Simulation summary

r2SCAN meta-GGA run on BiGaZrO5 (C2/c) finished: E_form = -2.4 eV atom⁻¹
r2SCAN meta-GGA run on Zr6Ga2Al (P-62m) finished: E_form = -0.4 eV atom⁻¹
r2SCAN meta-GGA run on CsMnTiS3 (P-1, no. 2) finished: E_form = -1.4 eV atom⁻¹
r2SCAN meta-GGA run on Ba2Zn6Sn3 (P-62m, no. 189) finished: E_form = -0.3 eV atom⁻¹
r2SCAN meta-GGA run on La2Fe2Al (Cmmm) finished: E_form = 0.0 eV atom⁻¹
r2SCAN meta-GGA run on Ba2Zn4InGe3 (P-4m2) finished: E_form = -0.4 eV atom⁻¹
r2SCAN meta-GGA run on Ni4In (I4/m) finished: E_form = 0.0 eV atom⁻¹
r2SCAN meta-GGA run on ordered Hf1.5Ti0.5CSb (P3m1, no. 156) finished: E_form = -0.8 eV atom⁻¹
r2SCAN meta-GGA run on SrAg4Sn2 (P42/mnm, no. 136) finished: E_form = -0.2 eV atom⁻¹
r2SCAN+rVV10 run on GeSbF5 (P1, no. 1) finished: E_form = -2.4 eV atom⁻¹
r2SCAN meta-GGA run on Sc2BiS (R-3m, no. 166) finished: E_form = -1.4 eV atom⁻¹
r2SCAN meta-GGA run on La2Nb3Si4 (P21/c, no. 14) finished: E_form = -0.7 eV atom⁻¹
r2SCAN meta-GGA run on Cu3GeS4 (I-42m, no. 121) finished: E_form = -0.4 eV atom⁻¹
r2SCAN+rVV10 run on Ca7SeCl12 (R-3) finished: E_form = -2.7 eV atom⁻¹
r2SCAN meta-GGA run on MgAg4Ga2 (I4/mmm, no. 139) finished: E_form = 0.0 eV atom⁻¹
r2SCAN meta-GGA run on Li2ZrSe3 (C2/m, no. 12) finished: E_form = -1.5 eV atom⁻¹
r2SCAN meta-GGA run on LaPd2In (P63/mmc, no. 194) finished: E_form = -0.8 eV atom⁻¹
r2SCAN meta-GGA run on Au3GeSb2 (I4/mmm, no. 139) finished: E_form = 0.1 eV atom⁻¹
r2SCAN+rVV10 run on Rb2HgTeSe (P21/m, no. 11) finished: E_form = -0.9 eV atom⁻¹
r2SCAN meta-GGA run on Ca2NiPd3Ga4 (P-4m2, no. 115) finished: E_form = -0.7 eV atom⁻¹
r2SCAN meta-GGA run on Au4InSb2 (P-1, no. 2) finished: E_form = 0.0 eV atom⁻¹
r2SCAN+U run on K2Na4Fe2O5 (P42/mnm) finished: E_form = -1.5 eV atom⁻¹
r2SCAN+rVV10 run on In3Te (P63/mmc, no. 194) finished: E_form = -0.1 eV atom⁻¹
r2SCAN meta-GGA run on K2Na2F5 (C2/m) finished: E_form = -2.6 eV atom⁻¹